Simulation summary

[HSE06] alpha-GaN, (O_N–Va_N) defect complex: E_bind (energy released on pairing) for Fermi energy at the valence band edge = -1.21 eV, E_bind (energy released on pairing) for Fermi energy at mid-gap = -0.39 eV, E_bind (energy released on pairing) for Fermi energy at the conduction band edge = 0.89 eV, E_bind (energy released on pairing) for neutral defects = 0.89 eV
[HSE06] 4H-SiC, Be_Si defect (remark: shallow levels aren't counted): maximum stable defect charge q = 0 e, lower limit of the stable charge-state range = -2 e
[HSE06] magnesium scandium gallium oxide MgScGaO4 in Imma, orthorhombic, Va_O defect, site 8h at 0 0.01 0.25 (remark: further charges may be stable): transition level ε(+2/0) measured from the VBM = 3.03 eV, transition level ε(+2/0) measured down from the CBM = 1.75 eV
[r2SCAN+rVV10 with HSE06 band edges] delta-GeS2 in I41/acd, Cl on S's site, site 16d at 0 0.25 0.01, in the growth that favours it most: formation energy ΔEf with the Fermi level at the center of the bandgap = 1.01 eV
[r2SCAN] Sc0.5Ta0.5CoGe in Pnma, random alloy: ΔEf = -0.50 eV per atom
[HSE06] indium gallium zinc oxide InGaZnO4 in P2/m, monoclinic, (Li_Zn–Va_Zn) defect complex, an ordered alloy (remark: the host may rearrange around Li_Zn–v_Zn(0)): metastable transition level ε(0/-1) measured from the VBM = 1.91 eV, metastable transition level ε(0/-1) measured down from the CBM = 1.07 eV
[r2SCAN+rVV10] vacancy-ordered double perovskite Rb2PdCl6(110) surface, 2 Cl termination above Rb2PdCl2, from the bulk band edges: ionization potential (IP) = 7.53 eV
[r2SCAN] ZnVSF5 in P-1, (100) surface, ending in half a plane of F over half a plane of F, half a plane of V, half a plane of F, F, half a plane of F and S: magnetization integrated within the sphere around each topmost V atom = 0.74 μ_B
[r2SCAN] strontium magnesium ruthenium oxide Sr2MgRuO6 in C2/m, monoclinic: mean atomic volume = 12.1 Å³/atom
[HSE06] Hf2ON2 in I4/mmm, tetragonal, O_N defect: transition level ε(+1/0) measured from the VBM = 2.99 eV, transition level ε(+1/0) measured down from the CBM = 0.04 eV
[r2SCAN with HSE06 band edges] corundum-type In2S3, F_S defect: transition level ε(+1/0) measured from the VBM = 1.39 eV, transition level ε(+1/0) measured down from the CBM = 0.00 eV
[r2SCAN+rVV10] magnesium platinum selenide MgPtSe2 in Immm, orthorhombic: closest interlayer contact distance = 3.69 angstrom